Computed values

crystal; system; functional; remark; result
(0001) face of beta-Si3N4 carrying 6.0 NH2 and 6.0 NH groups per square nanometer; "etch step (*N)2SiF2 + HF(g) + iPrOH(g) → (*N)SiF3 + *NH + CH3(CH(CH3)(OH))(g) (HF breaking the Si-N back bond, with iPrOH as the proton's relay; once the site has reacted with 1 HF; the site also has a dative bond to *NH2), 1.50 nm² slab model"; r2SCAN+rVV10; -; "length of the new Si-F bond in the product 1.69 Å; length of the new N-H bond in the product 1.01 Å"
α-cristobalite SiO2(101) with 4.9 single silanols per nm²; etch step (*O)3SiBr + HF(g) → (*O)2SiBrF + *OH (HF breaking the Si-O back bond), 1.63 nm² cell; r2SCAN+rVV10; -; "length of the new Si-F bond in the product 1.59 Å; length of the new O-H bond in the product 0.96 Å"
Si(100)-(2×1), with one H on each dimer atom; "etch step (*Si)2Si(OH)2 + HF(g) → (*Si)SiF(OH)2 + *SiH (HF breaking the Si-Si back bond; once the site has reacted with 1 H2O), 1.18 nm² cell"; r2SCAN+rVV10; -; "length of the new Si-F bond in the product 1.61 Å; length of the new Si-H bond in the product 1.49 Å"
Si0.5Ge0.5(100) fully covered by OH–Si–Ge–H dimers, with the adsorbates on alternating sides of the row; etch step (*Ge)(*GeH)(*Si)Si(OH) + HF(g) + H2O(g) → (*Ge)(*GeH)SiF(OH) + *SiH + H2O(g) (HF breaking the Si-Si back bond, with H2O as the proton's relay), 1.22 nm² surface cell, reaction at Si breaking its 2.36 Å bond, initial-state bond distances 1.66 Å (O), 2.36 Å (Si), 2.40 Å (Ge) and 2.47 Å (Ge); r2SCAN+rVV10; "one random arrangement of the alloy; other bonds change too"; "length of the new Si-F bond in the product 1.61 Å; length of the new Si-H bond in the product 1.49 Å"
(0001)-oriented 4H-SiC whose topmost Si atoms each carry one OH; etch step (*C)3Si(OH) + HF(g) + HF(g) → (*C)2SiF(OH) + *CH + HF(g) (HF breaking the Si-C back bond, with a second HF as the proton's relay), 0.98 nm² slab model; r2SCAN+rVV10; on the hexagonally stacked one of this polytype's two terraces; "length of the new Si-F bond in the product 1.65 Å; length of the new C-H bond in the product 1.08 Å"